- α-NaFeO2-type SrHfN₂: AM05 (remark: without LO-TO splitting) highest Γ-point phonon frequency 601 1/cm
- hexagonal Y₄V₁₆B₃C in P6̄m2, No. 187: DFT (PBE) maximum spin magnetic moment on a single atom 0.000 Bohr magnetons